Calculated properties

the protonolysis reaction SnH2Cl2(g) + H2(g) → SnH3Cl(g) + HCl(g) was studied in ωB97X-D3(BJ), where its r_Sn–H (new bond in product 1) equals 1.70 angstrom, its Mayer bond order between the newly bonded Sn and H atoms in the first product equals 0.94, its Hirshfeld charge q(Sn) in the first product equals 0.45 e, its H-Cl bond length in the second product (bond formed by the reaction) equals 1.28 angstrom and its Mayer bond order between the newly bonded H and Cl atoms in the second product equals 0.99.